Cs₃InBi₂ (Ibam)
functional: r2SCAN+rVV10
pressure derivative of the band gap: 188 meV/GPa
calculated bandgap volume deformation potential α_V: -2.06 eV
calculated direct-gap volume deformation potential a_V: -2.06 eV
bulk modulus of elasticity: 10.9 GPa

TaWTeSe₃ (Pm)
functional: r2SCAN+rVV10
nearest-neighbour W–Se distance: 2.53 Å
nearest-neighbour Ta–Se distance: 2.57 Å
nearest-neighbour W–Te distance: 2.73 Å

CaNi₂Si (P6₃/mmc)
functional: DFT (r2SCAN)
nearest-neighbour Ni–Si distance: 2.32 Å
nearest-neighbour Ca–Ni distance: 2.84 Å

Pr₂ZnMnO₆ (C2/m)
functional: r2SCAN+U
M_tot (excl. 4f): 0.00 μB per formula unit

Zr₆P₅ (C2/m)
functional: DFT (r2SCAN)
nearest-neighbour Zr–P distance: 2.50 Å

ZrCr2 (Cmcm)
functional: DFT (r2SCAN)
elastic stiffness C11: 183 GPa
elastic stiffness C12: 58.7 GPa
elastic stiffness C13: 24.0 GPa
elastic stiffness C22: 133 GPa
elastic stiffness C23: 69.6 GPa
elastic stiffness C33: 144 GPa

Cr4SnSe8 (R-3m)
functional: DFT (r2SCAN)
nearest-neighbour Cr–Se distance: 2.53 Å
nearest-neighbour Sn–Se distance: 2.81 Å

Zr5NiPb3 (P63/mcm)
functional: DFT (r2SCAN)
elastic stiffness C11: 198 GPa
elastic stiffness C12: 78.0 GPa
elastic stiffness C13: 59.7 GPa
elastic stiffness C33: 186 GPa
elastic stiffness C44: 58.0 GPa